Crystal, Space group, Theory, Remark, "⟨d_NN⟩ (Zr site, 6-fold coordination) [Å]"
Mg2ZrO4, C2/m, HSE06, -, 2.113
S2Se4SnZr2, C2, r2SCAN+D3(BJ), -, 2.657
O4SnZr, P21/c, r2SCAN, doubtful: two programs disagree under PBEsol, 2.106
ordered Hf0.5Ti0.25Zr0.25N, P2/m, r2SCAN, -, 2.267